Q: What does r2SCAN give for orthorhombic Co2SrAsN in Cmcm, No. 63?
A: The largest local moment is 1.43 Bohr magnetons, the magnetisation μ_0M is 0.00 T, the spin polarization ratio at the Fermi energy (absolute value) is 0.0 % and the energy by which FM order is favored over the best competing order is -122 meV per magnetic atom.